PbSi4CGe4 (space group Imm2), +3% biaxial strain in the (001) plane, other dimensions held by DFT (LDA) → calculated bandgap energy 0.00 eV
zinc-blende HgSe (space group F-43m) by r2SCAN+SOC → calculated bandgap energy 0.00 eV; vs lab value: band gap = 0.0 eV (zero-gap material)
fluorite-type magnesium fluoride by TPSS → calculated bandgap energy 6.95 eV; vs lab value: MgF2 (P42/mnm): band gap = 12.0 eV
orthorhombic CoNiB (cobalt nickel boride) (space group Fmmm) by revTPSS → calculated bandgap energy 0.00 eV
monoclinic HfTi3N4 (hafnium titanium nitride) (space group C2/m), +3% biaxial strain in the (001) plane by revTPSS → calculated bandgap energy 0.00 eV
cubic TiHfLaKO6 (space group F-43m), at 3 GPa by DFT (PBE) → calculated bandgap energy 2.33 eV
hexagonal ScB3N4 (space group P-6m2) by rVV10 → calculated bandgap energy 0.00 eV
tetragonal tungsten trisulphide (WS3) (space group P-421m) by DFT (PBE) → calculated bandgap energy 0.00 eV
monoclinic TaNbO5 (tantalum niobium oxide) (space group Pm), +2% biaxial strain in the (001) plane by DFT (PBEsol) → calculated bandgap energy 1.47 eV
rhombohedral Nb4MoN5 (niobium molybdenum nitride) (space group R-3m), at 10 GPa by DFT (r2SCAN) → calculated bandgap energy 0.00 eV
tetragonal TiNbCu4Al2 intermetallic (space group P4/mmm) by AM05 → calculated bandgap energy 0.00 eV
2H-tin(IV) sulfide (space group P-3m1) by HSE06@PBE (remark: doubtful: the k-points may have missed a band edge, or a crossing of bands) → calculated bandgap energy 2.06 eV; vs lab value: band gap = 2.3 eV (hexagonal)